- titanium tantalum carbide (Ti10Ta5C12) in R3: r2SCAN meta-GGA density 8.28 g/cm³, energy above competing phases 18 meV/atom, cohesive energy 7.51 eV/atom, states at Fermi level 0.128 per eV per atom
- cobalt titanium oxide (Co3TiO8) in Immm: r2SCAN meta-GGA density 5.40 g/cm³, energy above competing phases 74 meV/atom, cohesive energy 5.06 eV/atom, states at Fermi level 0.24 per eV per atom
- HgTe in Pnma: r²SCAN+rVV10 density 8.41 g/cm³, energy above competing phases 71 meV/atom, cohesive energy 1.71 eV/atom [experiment: HgTe (F-43m): cohesive energy 71.7 kcal/mol; HgTe (cubic, F-43m): density 8120 kg/m³]
- Li-Nb-Pd compound Li2Nb5Pd in P4/nmm: r2SCAN meta-GGA density 6.92 g/cm³, energy above competing phases 30 meV/atom, states at Fermi level 0.84 per eV per atom
- Na5Mg3SbN in P4mm: r2SCAN meta-GGA density 1.92 g/cm³, energy above competing phases 158 meV/atom, cohesive energy 2.09 eV/atom, states at Fermi level 0.26 per eV per atom
- strontium rhodium iridium boride (Sr2Rh3Ir2B4) in Fmmm: r2SCAN meta-GGA density 9.55 g/cm³, energy above competing phases 37 meV/atom, cohesive energy 5.98 eV/atom, states at Fermi level 0.40 per eV per atom
- magnesium indium antimonide (MgInSb) in P4/nmm: r²SCAN+rVV10 density 5.37 g/cm³, energy above competing phases 104 meV/atom, cohesive energy 2.63 eV/atom, states at Fermi level 0.03 per eV per atom
- Cs2RbGaOS2 in P21/c: r2SCAN meta-GGA density 3.92 g/cm³, energy above competing phases 3 meV/atom, cohesive energy 3.46 eV/atom
- L12 FePd3 in Pm-3m: r2SCAN meta-GGA density 10.83 g/cm³, energy above competing phases 2 meV/atom, cohesive energy 4.40 eV/atom, states at Fermi level 0.46 per eV per atom
- ordered KGeTa0.5Nb0.5O5 in Pna21: r2SCAN meta-GGA density 4.40 g/cm³
- NaCa2C6S2 in P21/m: r2SCAN meta-GGA density 2.36 g/cm³, energy above competing phases 22 meV/atom, cohesive energy 6.04 eV/atom, states at Fermi level 0.15 per eV per atom
- titanium vanadium oxide (TiVO4) in I41md: r²SCAN+U density 4.45 g/cm³, energy above competing phases 21 meV/atom